Computed values

crystal, symmetry, case, theory, remark, net spin moment [μB per atom], lab value
MnVLaP2, I-4m2, lattice parameters set to SrVMnP2 values, DFT-PBEsol, doubtful, 0.25, -
Co2PdCu2, C2/m, spins up-up-down, DFT (r2SCAN), -, 0.28, -
CrCoPt6, P4mm, -, BEEF-vdW, -, 0.00, -
Tb6FeBi2, P-62m, -, DFT-PBEsol, doubtful, 3.98, -
InRhU, P-62m, +1.5% (0001) biaxial strain, DFT-PBEsol, -, 0.60, -
Cu2Ni4Co, C2/m, -, hybrid DFT (HSE06), doubtful: the cell isn't fully relaxed, 0.74, -
lithium chromite (LiCrO2), C2/m, +1.5% (001) biaxial strain, SCAN, -, 0.00, -
Al2CoDy, Cmcm, -, PBEsol+SOC, -, 1.20, -
CaCu5-type LaNi5, P6/mmm, -, DFT-PBEsol, -, 0.21, -
CuNi2Rh3, P3m1, -, LDA (VWN), -, 0.33, -
CeSeF, P63/mmc, lattice parameters set to CeSF values, DFT-PBEsol, -, 0.31, -
AgGdMg2, I4/mmm, at p = 3 GPa, DFT-PBEsol, -, 0.00, -
NiPb2F6, P-3m1, -, rSCAN, -, 0.22, -
hcp Ni, P63/mmc, "+3% uniaxial strain along [0001], other dimensions held", DFT (r2SCAN), -, 0.70, unstrained Ni (Fm-3m): saturation moment per atom 0.616 μB (near 0 K)
SnDyO, P4/nmm, -, DFT-PBEsol, not the ground state, 1.62, -
Zr4CoN5, I4/m, "AFM, alternating (110) planes", DFT-PBEsol, -, 0.00, -
FeCoGa, P3m1, -, DFT (LDA), -, 0.78, -
Mn3Sn2O2, R-3m, -, DFT-PBEsol, -, 0.71, -
Pd5MnAs, P4/mmm, ↑↑↓ spin order, DFT (r2SCAN), -, 0.21, -
L10 MnGa, P4/mmm, +3% uniaxial strain along [110], DFT-PBEsol, not the ground state, 0.00, -
GaRuO3, R-3, -, DFT (r2SCAN), -, 0.20, -
TiSc3C2, P63/mmc, at p = 6 GPa, vdW-DF2, -, 0.00, -
NiFe3, P63/mmc, at p = 8 GPa, MS0, -, 2.08, -
Ni3Fe4Pt, C2, "ε_[100] = +3%, uniaxial", DFT-PBEsol, -, 1.59, -
RuMn3Y2Si4, P-4m2, -, hybrid DFT (HSE06), -, 1.13, -
SmIr3B, Pm-3m, -, TM, "doubtful: the run may have ended in a false, metastable or unconverged electronic or spin state", 1.04, -
Fe3CrTa4, I4/mmm, "I4/mmm-type order, 50% pairs of dissimilar atoms", DFT (r2SCAN), -, 0.26, -
Al3Ni2CoRu2, R3m, -, DFT (LDA), -, 0.28, -
TiWMoCo, Imm2, -, r2SCAN+rVV10, -, 0.39, -
RaMnSeO6, P312, at 6 GPa, DFT (r2SCAN), -, 0.33, -
CmPd3, Pm-3m, -, rMS-RPBEl, -, 0.00, -
VSrS3, Pm-3m, lattice parameters set to SrSiS3 values, SCAN, -, 0.21, -